First-principles data

K2CoH7 [P42nm] by r²SCAN → density ρ 1.87 g/cm³, signed distance to the hull of all other phases (positive above) -17 meV per atom, E_coh 2.51 eV atom⁻¹
CsRbPa2Se6 [P4/mmm] by HSE06 → computed minimum direct band gap 1.56 eV
SrHf(BO3)2 [R-3] by r²SCAN → computed energy band gap 5.87 eV
Te15Br2Cl2 [C2] by r²SCAN+rVV10 → density ρ 5.18 g/cm³, signed distance to the hull of all other phases (positive above) 50 meV per atom, E_coh 2.39 eV atom⁻¹
Cu2B3PS4 [I-4m2] by PBE → computed minimum direct band gap 0.40 eV
Be3SiB2 [Pn-3m], no spin by r²SCAN → heat of formation -0.02 eV atom⁻¹
MnCo2B2 [Cmmm], no spin by r²SCAN → heat of formation 0.10 eV atom⁻¹
Ti6AlGeH2 [Fm-3m] by PBEsol → density ρ 5.01 g/cm³, density of states at the Fermi level 1.25 per eV per atom
Cs2AgGaC6 [Amm2] by r²SCAN → volume per atom 22.8 Å^3/atom
Tl2HgGeO4 [I-42m] by HSE06 → computed energy band gap 1.70 eV
Ta4V2N3 [C2/m] by PBEsol, from the elastic constants → longitudinal sound velocity v_l (polycrystalline average) 6.09 km s⁻¹, polycrystalline transverse sound velocity 3.33 km s⁻¹, Debye temperature θ_D calculated from elastic constants 478 K
Li2FeO3 [Fdd2] by HSE06 → computed minimum direct band gap 2.37 eV, density ρ 3.85 g/cm³
Co2O(PO4) [Pnma] by r²SCAN+U → magnetization M 0.00 Bohr magnetons per atom
FeRh5 [P-3m1] by r²SCAN → volume per atom 13.6 Å^3/atom
BaBi2O4 [C2/m] by r²SCAN+rVV10 → heat of formation -1.88 eV atom⁻¹
Ba2CoSbO6 [I4/mmm] by r²SCAN → density ρ 6.84 g/cm³, E_coh 5.04 eV atom⁻¹